r²SCAN+rVV10 predicts that a surface Al atom (bonded to 2 F and 2 O; 2.4 Å below the surface's top heavy atom) of F-terminated amorphous Al<sub>2</sub>O<sub>3</sub> (7.2 F nm⁻²) (remark: one small patch, and a learned potential made the glass; the surface is metastable, as it has a lower form) has a shortest bond length Al-F of 1.63 Å, a longest bond length Al-F of 1.78 Å, a shortest bond length Al-O of 1.77 Å and a longest bond length Al-O of 1.79 Å.